First-principles data

[hybrid DFT (HSE06)] La2FePdO6(11-20) slab (R-3), 8.5 Å thick film (remark: not the ground state): ionisation energy = 5.88 eV
[DFT (LDA)] InAlS2(110) slab (C2/m), 10.1 Å thick film: ionisation energy = 4.84 eV
[hybrid DFT (HSE06)] YCuS2 (P212121), (001) surface, 12.4 Å film: ionisation energy = 6.21 eV
[HSE06+D3] InGaSTe (R3m), sheet, 1 layer (remark: doubtful): ionisation energy = 6.44 eV
[HSE12s] Cd5SSe3Te (R3m), (11-20) surface, 8.6 Å film: ionisation energy = 6.18 eV
[hybrid DFT (HSE06)] Cs2SbOF5(100) slab (I4mm), 9.5 Å thick film: ionisation energy = 7.14 eV
[WC] Tl2HgSnTe4(100) slab (I-42m), 4.2 Å thick film: ionisation energy = 5.09 eV
[DFT (PBEsol)] Mg2SeI2, substitutional Te impurity at the Se site in a sheet, 1/9 substitution: ionisation energy = 6.09 eV
[vdW-DF-cx] Ca2PdH4 (I4/mmm), (100) surface, 7.0 Å film: ionisation energy = 3.11 eV
[DFT (PBEsol)] Rb4SeTe (R-3m), (11-20) surface, 5.8 Å film: ionisation energy = 3.33 eV
[hybrid DFT (HSE06)] Mg2CdS2Se (Cmc21), (010) surface, 7.1 Å film: ionisation energy = 6.84 eV
[HISS] Ba2CaRuO6(110) slab (Fm-3m), 5.9 Å thick film (remark: not the ground state; doubtful: this k-mesh is coarse for a metal): ionisation energy = 5.95 eV